Calculated properties

compound, system, theory, remark, valence band edge referenced to the upper vacuum level [eV], CBM vs. vacuum (top surface) [eV]
a 5-layer stack of BN in Ab Ba Ac Ca Ac stacking, "sites lettered from the bottom, anions in capitals", optB86b-vdW, not checked against measurements, -5.861, -1.755